compound & symmetry & case & theory & remark & result \\
\hline
hexagonal cobalt beryllium boride CoBeB & P$\bar{6}$2m, hexagonal & - & DFT (r2SCAN) & the magnetic order is undecided & net spin moment 0.06 Bohr magnetons per atom \\
trigonal V$_{2}$Si$_{2}$O$_{7}$ & P$\bar{3}$1m, trigonal & - & r²SCAN+U & - & maximum local magnetic moment 1.48 Bohr magnetons; magnetic polarization J 0.00 T; energy of the lowest non-ferromagnetic order relative to the ferromagnetic state -110 meV per magnetic atom \\
(213) tetragonal Zr-Ru-Os compound Zr$_{6}$RuOs$_{2}$ surface & I4/mcm, tetragonal & - & DFT (r2SCAN) & - & surface energy per unit area 1.94 J/m^2 \\
TiCuSn & P63mc & - & r²SCAN+rVV10 & - & spin polarization P of the electric current (P < 0 for minority spin) 0.00 %; root-mean-square band velocity at E$_{F}$ 2.62 10⁵ m/s; lowest Drude plasma frequency in any crystal direction 1.37 eV; ρλ 33.6 10⁻¹⁶ Ω m²; best-axis ρλ product 16.9 10⁻¹⁶ Ω m²; resistivity scaling figure of merit ρ$_{0}$ × λ (worst axis) 66.7 10⁻¹⁶ Ω m² \\
trigonal Be$_{10}$O$_{7}$N$_{2}$ & P3m1, trigonal & temperature: 300, grain: 20 & Boltzmann equation in PBEsol & - & mean κ$_{L}$ at 300 K (BTE, PBEsol) 133.56 W m⁻¹ K⁻¹; smallest eigenvalue of κ$_{lat}$ (PBEsol, phonon BTE, T = 300 K) 70.27 W m⁻¹ K⁻¹; κ$_{L}$,max/κ$_{L}$,min at 300 K from the PBEsol phonon BTE 2.35; PBEsol-BTE average phonon linewidth normalized by frequency at 300 K 0.28 %; coherence fraction κ$_{C}$/κ$_{L}$ at 300 K (PBEsol, BTE) 0.76 %; PBEsol mean LTC in 20 nm grains at 300 K from Boltzmann transport theory 33.70 W m⁻¹ K⁻¹ \\
cubic zinc oxide ZnO$_{2}$ & Pa$\bar{3}$, cubic & - & r²SCAN+rVV10 & - & net spin moment 0.00 Bohr magnetons per atom \\
orthorhombic lanthanum ruthenium rhodium boride LaRu$_{2}$RhB$_{2}$ & Pmma, orthorhombic & - & DFT (r2SCAN) & - & net spin moment 0.00 Bohr magnetons per atom \\
rhombohedral SnAl$_{2}$GaLiAs$_{4}$ & R3m, rhombohedral & - & DFT (r2SCAN) & - & net spin moment 0.00 Bohr magnetons per atom \\
Cu4MgNb2Te8 & C2 & - & DFT (r2SCAN) & - & volume 29.9 A^3/atom \\
KPrSnTeSe2 & P3m1 & - & r²SCAN+rVV10 & - & shear modulus 21 GPa; modulus of elasticity 52 GPa \\
monoclinic indium iridium sulfide In$_{3}$Ir$_{5}$S$_{12}$ & C2/c, monoclinic & temperature: 300 & r²SCAN+rVV10 & - & largest eigenvalue of κ$_{lat}$ (r2SCAN, phonon BTE, T = 300 K) 11.91 W m⁻¹ K⁻¹; κ$_{L}$ (avg., isotopically pure, 300 K, r2SCAN-BTE) 11.35 W m⁻¹ K⁻¹; four-phonon scattering fraction for heat-carrying modes at 300 K from the Boltzmann transport equation with r2SCAN 3.5 %; mean free path above which phonons carry half of the heat at 300 K (Boltzmann transport, r²SCAN) 198.3 nm; lattice contribution to the thermal conductivity along a at 300 K (Boltzmann transport, r2SCAN functional) 11.88 W m⁻¹ K⁻¹; b-axis κ$_{l}$ at T = 300 K obtained by solving the BTE with the r²SCAN functional 11.66 W m⁻¹ K⁻¹ \\
trigonal PtCo$_{4}$TiHf$_{4}$CaSb$_{6}$ & P3m1, trigonal & temperature: 300 & Boltzmann equation in the hybrid HSE06 & k-mesh untested & average κ$_{L}$ at 300 K (HSE06, BTE) 6.31 W m⁻¹ K⁻¹; smallest eigenvalue of the HSE06 κ$_{l}$ tensor at 300 K 2.42 W m⁻¹ K⁻¹; HSE06 anisotropy ratio (max/min) of the lattice thermal conductivity at 300 K 3.4 \\
tetragonal barium strontium bismuth fluoride Ba$_{6}$SrBi$_{3}$F$_{8}$ & P4/mmm, tetragonal & - & r²SCAN+rVV10 & - & smallest principal plasma frequency ħω_p 0.03 eV; median-to-maximum ratio of the plasma frequencies along the three principal axes 1; total solar absorptance of a smooth, flat surface 53 %; light transmittance τ$_{v}$ of a layer of thickness 10 nm under daylight illumination 97 %; quasi-static Q$_{LSPR}$ (−ε$_{1}$/ε$_{2}$) at 633 nm 0.00; R(633 nm) 55 % \\
monoclinic strontium yttrium telluride SrY$_{2}$Te$_{4}$ & P2/m, monoclinic & - & derived from AMSET without the carriers' screening of phonons (r²SCAN's bands fitted to HSE06's, with spin-orbit coupling), and from the phonons' Boltzmann equation (r²SCAN+rVV10) & - & p-type zT_max at 600 K with κ$_{lat}$ extrapolated from 300 K 0.11 \\
Li5Nb5Rh5Tl2In3 & C2 & - & r²SCAN+rVV10 & - & ρ 9.35 g/cm3; energy relative to competing phases 51 meV atom⁻¹; atomisation energy per atom 4.54 eV/atom \\
Zn3WN4 & Pmn21 & - & DFT (r2SCAN) & - & shear modulus 67 GPa; modulus of elasticity 176 GPa \\